Calculated properties

Within r2SCAN+rVV10, a short-circuited metal-insulator-metal stack (metal: Mo(110), insulator: wurtzite Al₀.₆₇Sc₀.₃₃N(0001)) (8 cation planes thick, ordered alloy with zigzag chains of the rarer cation, bcc Mo strained to fit the film, abrupt single-domain model, with Ta in place of the metal of the electrode's first plane at its top interface, polarized away from the top interface, at the interface that the polarization points toward) (remark: not checked against measurements) is found to have an areal density of contacts from the film's Sc to the electrode's Mo of 18.1 per nm², a shortest length of contacts from the film's Sc to the electrode's Mo of 2.77 Å and a mean length of contacts from the film's Sc to the electrode's Mo of 3.48 Å.